harmonic transition-state theory on r2SCAN+rVV10//rev-vdW-DF2 predicts that SiH$_{2}$N(C(CH$_{3}$)(NCH$_{3}$))(CH$_{3}$)* + H* formation from SiH$_{3}$N(C(CH$_{3}$)(NCH$_{3}$))(CH$_{3}$)* on a (10$\bar{1}$5)-oriented Ru surface (remark: the same calculation in rev-vdW-DF2 missed its lab check on barriers; it probably has a faster way to split) has a base-10 logarithm of the per-site reverse rate constant in s⁻¹ at 300 °C and unit coverages of 9.6 and a log10 γ at 300 °C, γ = reaction probability per gas-surface collision of 0.0.

DD-PBE0 on HSE06 geometries predicts that a Mo interstitial in monoclinic HfO$_{2}$ (P2$_{1}$/c) (charge +3, spin 1/2, about C1 symmetry, nucleus: Hf with 7 O at 2.06 to 2.21 Å, 2.89 Å from the atom with the most spin) has a spin density integrated over the atom's Voronoi cell of 0.047 electrons.